Simulation summary

With DFT-PBE, we obtain for Al7Ni5Sc6 (space group P-6) a density ρ of 4.23 g/cm3, an energy above the convex hull of competing phases of 4 meV atom⁻¹, a cohesive energy of 4.65 eV per atom and a DOS at the Fermi level of 0.64 per eV per atom. With DFT-r2SCAN, we obtain for BaThOs4P4 (space group P4/mmm) a density ρ of 11.11 g/cm3, a cohesive energy of 6.18 eV per atom and a DOS at the Fermi level of 0.67 per eV per atom. With DFT-r2SCAN, we obtain for As2LiMn2 (space group I4/mmm) a density ρ of 4.73 g/cm3, a cohesive energy of 3.24 eV per atom and a DOS at the Fermi level of 0.16 per eV per atom. Calculations on Hf2Hg (space group I4/mmm) with DFT-r2SCAN yield a density ρ of 14.35 g/cm3, a cohesive energy of 4.56 eV per atom and a DOS at the Fermi level of 0.70 per eV per atom. With DFT-r2SCAN, we obtain for Al2Li2NbRe (space group P4/nmm) a density ρ of 5.66 g/cm3, a cohesive energy of 4.30 eV per atom and a DOS at the Fermi level of 0.35 per eV per atom. With r2SCAN+rVV10, we obtain for LiYbAs (space group P-62m) a density ρ of 7.13 g/cm3, an energy above the convex hull of competing phases of -48 meV atom⁻¹, a cohesive energy of 3.52 eV per atom and a DOS at the Fermi level of 0.13 per eV per atom. As measured, PdF2 (P42/mnm) has a density of 5.76 g/cm³ (tetragonal, 298 K). As measured, PdF2 (phase not stated) has a cohesive energy of 3.46 eV per atom (heats of formation). Calculations on tetragonal palladium difluoride with DFT-r2SCAN yield a density ρ of 5.69 g/cm3, an energy above the convex hull of competing phases of -92 meV atom⁻¹ and a cohesive energy of 3.36 eV per atom. With r2SCAN+rVV10, we obtain for Cl2CsRb (space group P4/mmm) a density ρ of 3.78 g/cm3, an energy above the convex hull of competing phases of 6 meV atom⁻¹ and a cohesive energy of 3.36 eV per atom.